Simulation summary

hydroxylated α-cristobalite SiO2(101) (single silanols, 4.9 OH/nm²), C atom (in C3MnO3; bonded to O and Mn; one of 3 alike) of the adsorbed product of the step O-H* + Mn(MeCp)(CO)3 → O-Mn(CO)3* + MeCpH, coverage = 0.61/nm2 | r2SCAN on r2SCAN+rVV10 geometries (remark: the product may have lower forms) | ground-state Bader charge of C: 0.93 e | highest minus lowest initial-state C 1s core-level shift (CLS) among like atoms: 0.12 eV
bare Mo(110) surface, C atom (bonded to H and 2 C, and to 3 Mo of the surface) of intact adsorbed RuCp2, coverage = 0.89/nm2 | r2SCAN on r2SCAN+rVV10 geometries (remark: partly dissociated, with a bond stretched by over 18%) | ground-state Bader charge of C: -0.38 e | net Bader charge of the core-ionized carbon atom, core-hole charge included: -1.20 e | number of electrons gained by the adsorbate on core-hole formation from Bader analysis, which overestimates the charge transfer: 0.84